DFT (LDA) run on SbInSe3 in R3c finished: computed bandgap = 0.8 eV; vs expt.: SbInSe3 (α, orthorhombic): band gap 1.1 eV
hybrid DFT (HSE06) run on CdAl2GeN4 in I-42m finished: computed bandgap = 3.4 eV
r²SCAN0 run on CdCaBaSe3 in Cmcm finished: computed bandgap = 3.7 eV
DD-RSH-CAM run on Mg2SiO4 in Fd-3m, +3% uniaxial strain along [111] finished: computed bandgap = 8.8 eV; vs expt.: unstrained Mg2SiO4 (forsterite, Pnma): band gap 8.7 eV (300 K, normal-incidence specular reflectance)
HSEsol run on Mg5AgLa in P4/mmm finished: computed bandgap = 0.0 eV
SCAN run on AlB6N4P3 in R3m, +3% equibiaxial strain in (0001) finished: computed bandgap = 0.5 eV
vdW-DF2 run on In in I4/mmm, +1.6% uniaxial strain along [110], other dimensions held finished: computed bandgap = 0.0 eV; vs expt.: unstrained In (I4/mmm): band gap 0 eV (a metal, no gap)
HSEsol+SOC run on HgGa4Bi4Se in R3m (remark: doubtful: so small a gap may close between the k-points) finished: computed bandgap = 0.0 eV
GLLB-SC run on AlSb (aluminum antimonide) in P42/mnm finished: computed bandgap = 1.6 eV; vs expt.: AlSb (F-43m): band gap 1.63 eV (300 K, bulk)
r²SCAN+D3(BJ) run on Pt2TiS3Se3 in P3m1 finished: computed bandgap = 0.0 eV
hybrid DFT (HSE06) run on MoW3N4 in P3m1 finished: computed bandgap = 0.0 eV
r²SCAN+D4 run on AgZnAlS3 in Cm finished: computed bandgap = 1.8 eV